Computed values

Within r²SCAN-L, Ti2Fe4AlGa (P4/mmm) (1 + 1 superlattice) (remark: doubtful: it includes the strain energy of another functional's geometry) is found to have an energy of formation of -0.3 eV/atom.